Simulation summary

At the HISS level, a C vacancy with added 3 H near the interface of SiO2 on the polar faces of 4H-SiC (3.8 Å into the 4H-SiC from its (0001) silicon-face interface with SiO2 (interface 1)) (remark: one site in one model; not checked against measurements) shows a binding energy (positive if bound) relative to 3 free H atoms (charge +2 before and after) of 5.17 eV, a binding energy (positive if bound) relative to 3 free H atoms (charge +1 before and after) of 7.86 eV, a binding energy (positive if bound) relative to 3 free H atoms (charge 0 before and after) of 7.45 eV, a binding energy (positive if bound) relative to 3 free H atoms (charge -1 before and after) of 7.49 eV, a binding energy (positive if bound) relative to 3 free H atoms (Fermi level at the VBM of 4H-SiC) of 6.40 eV and a binding energy (positive if bound) relative to 3 free H atoms (Fermi level at mid-gap of 4H-SiC) of 7.86 eV.